{"formula": "the gas-phase dissociative ionization e⁻ + ZnCl2(AsH3) → ZnCl(AsH3) + Cl⁺ + 2 e⁻", "xc": "ωB97M-V//ωB97X-D3(BJ)", "remark": "not checked against measurements", "minimum energy thermochemically required for the reaction at 0 K [eV]": 17.50}
{"formula": "gas-phase dissociative electron attachment e⁻ + GeMe3(OCH2CF3) → GeMe3⁻ + OCH2CF3", "xc": "B2GP-PLYP-D3(BJ)//ωB97X-D3(BJ)", "remark": "not checked against measurements", "minimum energy thermochemically required for the reaction at 0 K [eV]": 3.09}
{"formula": "2-atom Sb cluster on CH3-covered Si(111) with full coverage of one CH3 on each top-layer Si atom", "case": "no reaction with the surface", "xc": "rev-vdW-DF2", "remark": "the same calculation in r2SCAN+rVV10 missed its lab check", "energy of the heaped or upright form less the flat-lying form [eV]": 0.07}
{"formula": "In-Ga-Zn oxide (amorphous, 1:3:2 metal atomic ratio)", "case": "O atom (of a hydroxyl; neighbours Zn at 2.01 Å (which has 4 O), Ga at 2.03 Å (4 O); H at 0.984 Å; 0.98 Å from the defect) at interstitial H (charge -1; as a hydroxyl; nearest metals Zn at 2.6 Å, Ga at 2.6 Å, Ga at 2.7 Å, In at 3.3 Å and In at 3.3 Å)", "xc": "DFT (r2SCAN)", "remark": "not checked against measurements; a learned potential made the glass; metals trap two of the electrons, and in HSE06 such forms are almost never as stable as charge +1; without the cell's charged background, about 0.2 eV higher per unit of positive charge; with the core hole its sign may differ", "ΔE_B(O 1s, initial state) with respect to the pristine-film O average [eV]": 0.59, "initial-state O 1s core-level binding energy shift relative to the same atom in the defect-free structure [eV]": 0.64}
{"formula": "AlH(CH3)2F adsorbed on an aluminum-terminated γ-TiAl(110) slab", "xc": "rev-vdW-DF2", "remark": "some starts fell apart, so it may be short-lived", "shortest F-Al distance (adsorbate F, surface Al) [Å]": 1.85, "shortest H-Al distance (adsorbate H, surface Al) [Å]": 1.74, "adsorbate Al–C bond length [Å]": 1.96, "adsorbate Al–F bond length [Å]": 1.83, "adsorbate Al–H bond length [Å]": 1.72}
{"formula": "interstitial H in amorphous In-Zn oxide (In:Zn = 1:5)", "xc": "DD-PBE0", "remark": "a learned potential made the glass; not checked against measurements", "σ over sites of the lowest single-hop barrier, proton hopping to another O, charge +1 [eV]": 0.22}
{"formula": "InP", "case": "Ba_In", "xc": "hybrid DFT (HSE06)", "remark": "a charge may not be stable; not checked against measurements", "acceptor level (0/-1) above E_v [eV]": 0.59, "acceptor level (0/-1) below E_c [eV]": 0.83}
{"formula": "TiB", "sg": "Pnma", "xc": "DFT (PBEsol)", "remark": "not checked against measurements", "ħ²ω_p² (Drude, E ∥ a) [eV²]": 10.9, "ħ²ω_p² (Drude, E ∥ b) [eV²]": 33.4, "ħ²ω_p² (Drude, E ∥ c) [eV²]": 13.0}
{"formula": "alpha-Al2O3", "sg": "R-3c, #167", "case": "Co_i, total spin moment of 0 μB in the +3 charge state and 1 μB in the +2 charge state, with a metastable structure in the +2 charge state", "xc": "DD-r2SCAN", "remark": "a lower electronic state was found; such values missed their lab check", "luminescence band width at 0 K for capture of an electron by the defect with charge +3 [eV]": 0.92, "emission linewidth at 0 K for hole capture by the +2 charge state [eV]": 0.84}
{"formula": "amorphous In-Zn oxide (In:Zn = 5:1)", "case": "In atom (bonded to 6 O; 3.23 Å from the defect) at interstitial H (charge +1; as a hydroxyl; nearest metals In at 2.6 Å, In at 2.7 Å, In at 2.9 Å, In at 3.0 Å and In at 3.2 Å)", "xc": "DFT (r2SCAN)", "remark": "not checked against measurements; a learned potential made the glass; without the cell's charged background, about 0.2 eV higher per unit of positive charge; with the core hole its sign may differ", "ΔE_B(In 1s, initial state) with respect to the pristine-film In average [eV]": -0.21, "initial-state In 1s core-level binding energy shift relative to the same atom in the defect-free structure [eV]": 0.19}
{"formula": "trivalent carbon defect bonded to three silicon atoms near the interface of SiO2 on the polar faces of 4H-SiC", "case": "0.8 Å into the 4H-SiC from interface 2, the C face, (000-1), of 4H-SiC against SiO2, total charge 0, reaction: C• + H2O → C-OH + H", "xc": "DFT (r2SCAN)", "remark": "one path at one site in one model; the released atom ends up bonded, not free; an end point may not be fully relaxed; not checked against measurements", "energy of the transition state relative to the final state [eV]": 0.81}
{"formula": "pair of neutral Pd and Lu atoms in vacuum", "case": "for the lowest-energy unrestricted determinant found", "xc": "scalar-relativistic r2SCAN", "N↑ − N↓ at 1.4 Å separation": 1, "N↑ − N↓ at 1.5 Å separation": 1, "N↑ − N↓ at 1.6 Å separation": 1, "N↑ − N↓ at 1.8 Å separation": 1, "N↑ − N↓ at 2 Å separation": 1, "N↑ − N↓ at 2.2 Å separation": 1}
{"formula": "Heusler MgNi2In", "sg": "Fm-3m, #225", "case": "(110)-oriented single crystal, current in the (110) plane at 90° to [1-10], completely diffuse boundary scattering at the surfaces", "xc": "r2SCAN + a Boltzmann size-effect model", "remark": "not checked against measurements; its bulk resistivity comes from a calculation that missed its lab check", "295 K resistivity of a square nanowire, 5 nm × 5 nm cross-section [micro-ohm cm]": 22.0, "295 K resistivity of a square nanowire, 10 nm × 10 nm cross-section [micro-ohm cm]": 14.9, "295 K resistivity of a square nanowire, 20 nm × 20 nm cross-section [micro-ohm cm]": 10.8}
{"formula": "adlayer of Me-amd on Al-terminated RuAl(100)", "case": "1.61 nm² cell, Me-amd: N,N'-dimethylacetamidinate", "xc": "r2SCAN+rVV10//rev-vdW-DF2", "remark": "not checked against measurements", "coverage-dependent average formation energy per adsorbate, θ = 0.6 nm⁻², relative to CH4, NH3 and H2 in the gas phase [eV]": 2.66, "coverage-dependent average formation energy per adsorbate, θ = 1.2 nm⁻², relative to CH4, NH3 and H2 in the gas phase [eV]": 2.62, "coverage-dependent average formation energy per adsorbate, θ = 1.9 nm⁻², relative to CH4, NH3 and H2 in the gas phase [eV]": 2.63, "coverage-dependent average formation energy per adsorbate, θ = 2.5 nm⁻², relative to CH4, NH3 and H2 in the gas phase [eV]": 2.61, "coverage-dependent average formation energy per adsorbate, θ = 3.1 nm⁻², relative to CH4, NH3 and H2 in the gas phase [eV]": 2.73, "coverage-dependent average formation energy per adsorbate, θ = 3.7 nm⁻², relative to CH4, NH3 and H2 in the gas phase [eV]": 2.96}
{"formula": "La-substituted m-phase Hf0.5Zr0.5O2 (P21/c) with a La cation fraction of 6.25% and a compensating O-vacancy fraction of 1.56%", "case": "in-plane lattice fixed to the polar phase's (001) plane at +1% biaxial strain, most stable orientation of this phase, one Hf15Zr15La2O63 special quasirandom structure", "xc": "r2SCAN+rVV10", "remark": "not checked against measurements", "ε_r^S (static, mean)": 19.9, "out-of-plane static dielectric constant (constant strain, long axis parallel to the film normal, twofold axis perpendicular to it)": 16.8, "orientationally averaged ε_∞": 4.74, "lowest principal clamped static permittivity ε^S": 16.4, "intermediate principal clamped static permittivity ε^S": 21.5, "greatest principal value of the static relative permittivity tensor at zero strain change": 21.9}
{"formula": "disordered RuO2 layer on Ru(0001), with 3.8 OH per nm² (a model of ruthenium's native oxide)", "case": "inhibitor layer of acetic acid (bound by AcOH + OH* → C2H3O2* + H2O), 1.57 nm² cell", "xc": "optB88-vdW//r2SCAN+rVV10", "remark": "r2SCAN+rVV10 missed its lab check on layers' densities and losses; its electronic state is in doubt; one patch of a glass that a learned potential made; sensitive to the site", "saturation coverage, until sites run out or further molecules gain over 1.6 eV less than the first [molecules per nm²]": 3.8}
{"formula": "pair of neutral In and Cs atoms in vacuum", "case": "lowest-energy electronic solution found, vs. two non-interacting atoms", "xc": "scalar-relativistic ωB97M-V", "remark": "not checked against measurements", "interaction energy ΔE_int at 2.4 Å [eV]": 1.980, "interaction energy ΔE_int at 2.6 Å [eV]": 0.734, "interaction energy ΔE_int at 2.8 Å [eV]": 0.068, "interaction energy ΔE_int at 3 Å [eV]": -0.258}
{"formula": "CH3C(CH)(CH3)NH2 adsorbed on Ir(111)", "xc": "r2SCAN+rVV10//rev-vdW-DF2", "remark": "the same calculation in rev-vdW-DF2 missed its lab check", "formation energy relative to CH4(g), NH3(g) and H2(g) [eV]": 1.67}
{"formula": "pseudomorphic Al0.25Ga0.75As on GaAs(001)", "case": "Al atom (bonded to 4 As at 2.45 Å; 0.7 Å into the Al0.25Ga0.75As from the interface) in a stack", "xc": "PBEsol ΔSCF on HSE06 geometries", "remark": "atoms' shifts narrowly missed their lab check; one small model of the interface; the alloy is an ordered stand-in; the frozen core made Al's shifts 12% off in test molecules", "ΔBE(Al 2p) vs. the Al0.25Ga0.75As interior mean [eV]": -0.01, "aluminum 2p binding energy shift excluding final-state effects, measured from the average line inside the Al0.25Ga0.75As [eV]": 0.00, "final-state contribution to the Al 2p core-level shift relative to the mean line inside the Al0.25Ga0.75As [eV]": -0.01}
{"formula": "stepped (0001) surface of 4H-SiC (bilayer step height), all other surface sites capped by H", "case": "reaction SiCl3CH3(g) → SiCl2CH3* + Cl* (dissociative adsorption; SiCl2CH3 goes to the C atom and Cl to the Si atom) at an atom of a step's edge and the lower terrace's nearest (bare C and bare Si), cell cross-section 2.62 nm² parallel to the surface", "xc": "RPBE//r2SCAN+rVV10", "remark": "r2SCAN+rVV10 missed its lab check on barriers", "ΔE‡ (from the adsorbed state) [eV]": 0.29, "TS energy vs. separated reactants [eV]": 0.82, "ΔE‡_rev [eV]": 1.60, "overall reaction barrier, maximum energy rise from any state to a subsequent state [eV]": 0.82}
{"formula": "one Rh atom on free-standing monolayer 1T-PtS2 with two S vacancies, one in each face and as close as they can be", "xc": "HSE06+rVV10 on r2SCAN+rVV10 geometries", "remark": "not checked against measurements; the empty opening is metastable", "penetration barrier through the sheet from the landing site [eV]": 2.09}
{"formula": "the gas-phase reaction Si2Cl6 → 2 SiCl3", "xc": "a collision-limit estimate on ωB97M-V//PBE0-D3(BJ) with Lindemann falloff", "remark": "not checked against measurements", "lg(k_upper / s⁻¹) at 300 °C, 100 Pa of N2": -9.8}
{"formula": "Zr_Hf at the 180° domain wall on (100) in polar orthorhombic HfO2 (space group Pca2_1)", "case": "tetragonal mode in phase across the wall, in-register polar layers, 0 charge state, defect position (0, 0, 0) in nonpolar parent cell units, one defect every 51 Å² of wall, non-crossing wall motion (O within its cation tetrahedron)", "xc": "PBEsol on r2SCAN+rVV10 geometries", "remark": "not checked against measurements; the fixed cell favours places midway through a step; depends on the cell's width", "E_b (wall step through the defect, easier direction) [eV]": 0.270, "E_b (wall step through the defect, harder direction) [eV]": 0.270, "maximum cumulative energy rise as the domain wall passes the defect, easier direction [eV]": 0.326, "overall migration barrier of the domain wall past the defect in the harder direction [eV]": 0.327}
{"formula": "In-Ga-Zn oxide (amorphous, 2:1:2 metal atomic ratio)", "case": "O atom (of a hydroxyl; neighbours In at 2.12 Å (which has 6 O), Zn at 2.15 Å (5 O), In at 2.34 Å (6 O); H at 1.005 Å; 1.0 Å from the defect) at interstitial H (charge +1; as a hydroxyl; nearest metals In at 2.5 Å, In at 2.7 Å, In at 2.8 Å, Zn at 2.8 Å and In at 2.9 Å)", "xc": "r2SCAN with a full core hole", "remark": "such values missed their lab check; a learned potential made the glass; includes a lasting rearrangement of the glass", "oxygen K-edge absorption threshold shift ΔE relative to the same atom in the absence of the defect [eV]": 1.60, "O K-edge NEXAFS centroid shift referenced to the same atom without the defect [eV]": 1.45}